r2SCAN+rVV10 predicts that HfO2 in the tetragonal P42/nmc structure with Tm replacing 12.5% of the cations, charge-balanced by vacancies on 3.12% of the O sites (zero external stress, random alloy modelled by one Hf28Tm4O62 SQS) (remark: the tetragonal cell is distorted, and is tetragonal only on average; the cell is held, and may deform if free; the atoms moved further after the cell was relaxed, which leaves some stress; nearer to cubic than to tetragonal) has a ⟨Z*⟩ of Tm of 3.96 e, a ⟨Z*⟩ of Hf of 5.17 e and a ⟨Z*⟩ of O of -2.59 e. r2SCAN+rVV10 gives ZrO2:Tm (Pca2₁, 18.8% cation-site substitution, 4.69% of O sites vacant for charge balance) (zero external stress, random alloy modelled by one Zr26Tm6O61 SQS) (remark: the polar phase is strongly distorted) a ⟨Z*⟩ of Tm of 3.91 e, a ⟨Z*⟩ of Zr of 5.29 e and a ⟨Z*⟩ of O of -2.64 e. r2SCAN+rVV10 predicts that ZrO2 in the tetragonal P42/nmc structure with Tm replacing 12.5% of the cations, charge-balanced by vacancies on 3.12% of the O sites (zero external stress, random alloy modelled by one Zr28Tm4O62 SQS) has a ⟨Z*⟩ of Tm of 3.96 e, a ⟨Z*⟩ of Zr of 5.39 e and a ⟨Z*⟩ of O of -2.69 e. r2SCAN+rVV10 predicts that Hf0.5Zr0.5O2:Tm (18.8 cat%) in the monoclinic P21/c phase with compensating V_O on 4.69% of sites (zero external stress, random alloy modelled by one Hf13Zr13Tm6O61 SQS) has a ⟨Z*⟩ of Tm of 3.84 e, a ⟨Z*⟩ of Hf of 5.12 e, a ⟨Z*⟩ of Zr of 5.10 e and a ⟨Z*⟩ of O of -2.56 e.